vdW-DF2 run on Ba2Ga2AlSi (barium gallium aluminum silicide) (P-4m2) finished: calculated band gap = 0.0 eV
AM05 run on YRu6P4 (yttrium ruthenium phosphide) (P-6m2) finished: mean density of states in a window of roughly ±0.4 eV centred on E_F = 0.468 states/eV per atom
PBEsol run on InCd2NaSe2S2 (Fmm2) finished: calculated band gap = 1.2 eV
PBEsol run on ScIr2CuB2 (Cmmm) finished: frequency of the lowest Γ-point optical mode (negative values denote imaginary frequencies) = 64.62 cm^-1
PBEsol run on SrCaPt2Mg (Imm2) finished: elastic Debye temperature θ_D = 236.9 K
r²SCAN run on intermetallic HfTiAu2 (P4mm), under biaxial strain of -2.25% in the (001) plane, other dimensions fixed finished: average nearest-neighbour interatomic distance = 2.749 Å, min. Au–1NN distance = 2.704 Å, longest Au bond length in the first coordination shell = 3.338 Å
r²SCAN run on AlZnBO4 (I-4), at p = 4 GPa finished: volume change = -2.376 %
PET-OMat-S+D3(BJ) (machine-learned potential) run on GeIBr2 (C2/m) finished: bulk modulus K = 7 GPa